Formula & Space group & System & Theory & E$_C$ − E$_D$ [eV] & E$_A$ − E$_V$ [eV] & Depth of the defect's deepest level from the nearer band edge [eV] & Formation energy of H_i⁺ at the VBM relative to H$_2$ gas [eV] \\
\hline
ZnCuLiTe$_2$ & Cm & H at an interstitial site & r²SCAN, against HSE06's band edges & 1.17 & 0.42 & 0.42 & 1.33 \\